Calculated properties

crystal	space group	case	theory	remark	result
Cu3Na3P2	R-3m	-	r2SCAN	-	conduction-band density-of-states effective mass 0.94 mₑ; effective density of states in the conduction band at room temperature 2.3e+19 per cm³; energy of the next conduction band above the lowest one 1.29 eV; effective mass of holes 0.66 mₑ; hole DOS effective mass 1.4 mₑ; hole effective density of states (Nv) at room temperature 4.2e+19 per cm³
Cu2AgCaCl6	P-1	-	r²SCAN+U	-	silver 4d occupation number per atom 9.9; occupied Ag 4d band center relative to the valence band maximum -2.01 eV; copper 3d occupation number per atom 9.6; occupied Cu 3d band center relative to the valence band maximum -2.19 eV; chlorine 3p occupation number per atom 5.6; occupied Cl 3p band center relative to the valence band maximum -2.84 eV
InZnHf4N2	P-6m2	-	r2SCAN	-	bulk modulus K 156 GPa
MgTaN2	I41/amd	-	r2SCAN	-	interband imaginary permittivity ε″ at 3 eV 5.7; interband imaginary permittivity ε″ at 5 eV 4.5
BaH2At	Fmmm	-	r²SCAN+rVV10	-	E_f -1.0 eV per atom
Ca3Rh3Ge8	C2/m	-	r2SCAN	-	mean Bader atomic volume of calcium 13.2 Å³; mean Bader atomic volume of rhodium 20.4 Å³; mean Bader atomic volume of germanium 20.0 Å³
Sc3PtAg2	Cmmm	-	r2SCAN	-	average partial charge on scandium by Bader partitioning 1.60 e; average partial charge on platinum by Bader partitioning -2.13 e; average partial charge on silver by Bader partitioning -1.33 e
Mg3EuSiN4	I41/a	europium-151 Mössbauer spectra	r2SCAN	-	Eu isomer shift δ (vs. EuF3) -11.2 mm/s; electric quadrupole interaction parameter eQV_zz for europium 21.63 mm/s; Eu-site V_zz 17.2 ×10²¹ V/m²; η_Q(Eu) 0.82
Ni2La3	R-3c	-	r2SCAN	-	ħω_p (intraband, unscreened) 2.49 eV; lowest principal unscreened plasma frequency 2.14 eV; lowest volume plasmon energy E_p 8.83 eV; −ε′/ε″ (633 nm) 0.17; fraction of incident sunlight absorbed by an opaque specimen 39 %; luminous transmittance of a 10 nm thick film 23 %
AlInPt2	P63/mmc	-	r2SCAN	-	rigidity modulus 56.9 GPa; Young's modulus 153 GPa; negative ratio of transverse to axial strain 0.34; calculated density 12.9 g/cm³; B 157 GPa; elastic anisotropy (universal index) 0.50
bcc indium	-	-	r2SCAN	elastically unstable	C11 37.2 GPa; C12 42.2 GPa; C44 6.8 GPa
NiSc2	Fd-3m	-	r2SCAN	-	average partial charge on scandium by Bader partitioning 1.21 e; average partial charge on nickel by Bader partitioning -2.04 e